When the (0001) face of rhombohedral Hg3Na2Ge2 (No. 166) is calculated with DFT (r2SCAN), the surface energy is 0.3 J/m2.
Experiment gives YSi (Cmcm) a formation enthalpy of -135 kJ/mol (298 K). We ran DFT (r2SCAN) on CrB-type YSi (Cmcm) and found that its energy of formation is -0.9 eV/atom.